NbSe₃ [P2₁/m] (at a temperature of 300 K) was studied in r2SCAN+rVV10 (remark: metallic, and in good metals electrons carry most of the heat; the lattice part leaves out scattering by electrons, so may be too high), where its carrier thermal conductivity LσT at 300 K calculated with PBEsol equals 2.9 W/(m K), its κL along a in a single 100 nm grain equals 0.53 W/(m K), its intragranular κ_lat along the b axis (grain size 100 nm) equals 5.8 W/(m K) and its intragranular κ_lat along the c axis (grain size 100 nm) equals 0.98 W/(m K). TaB [Cmcm] (at 300 K) was studied in r2SCAN (remark: metallic, and in good metals electrons carry most of the heat; the lattice part leaves out scattering by electrons, so may be too high), where its electronic thermal conductivity from the Wiedemann–Franz law at 300 K equals 81 W/(m K), its phononic part of the thermal conductivity for heat flow along the crystallographic a axis equals 150 W/(m K), its lattice contribution to the b-axis thermal conductivity equals 120 W/(m K) and its c-axis lattice thermal conductivity equals 190 W/(m K). IrGe [Pnma] (at a temperature of 300 K) was studied in r2SCAN (remark: metallic, and in good metals electrons carry most of the heat; the lattice part leaves out scattering by electrons, so may be too high), where its electronic thermal conductivity from the Wiedemann–Franz law at 300 K equals 21 W/(m K), its phononic part of the thermal conductivity for heat flow along the crystallographic a axis equals 5.6 W/(m K), its lattice contribution to the b-axis thermal conductivity equals 2.7 W/(m K) and its c-axis lattice thermal conductivity equals 4.4 W/(m K). Within r2SCAN, rock-salt TiC [Fm-3m] (at 300 K) (remark: metallic, and in good metals electrons carry most of the heat; the lattice part leaves out scattering by electrons, so may be too high) is found to have an electronic thermal conductivity from the Wiedemann–Franz law at 300 K of 63 W/(m K), a lattice thermal conductivity (kL) of 72 W/(m K), a lattice thermal conductivity κ_pure of isotopically pure material of 80 W/(m K), a polycrystalline lattice thermal conductivity (100 nm grain size) of 40 W/(m K), a lattice contribution to the thermal diffusivity of 26 mm²/s, a ρc_v of 2.79 MJ/(m³ K) and a heat-capacity-weighted mean anharmonic linewidth relative to frequency (%) of 0.45. In the lab, TiC (Fm-3m) shows a thermal conductivity of 30 W/(m K) (ceramic, typical value).